optB88-vdW on rev-vdW-DF2 geometries predicts that an ordered monolayer of the thiol C4H10S (R-SH → RS* + ½ H2, R = butyl) on bare Co(0001) surface (1-molecule cell, 3.81 molecules/nm²) (remark: not checked against measurements; uncertain by about 0.2 μB) has a change in the ferromagnetic slab's spin magnetic moment on monolayer formation of -0.6 μB per molecule.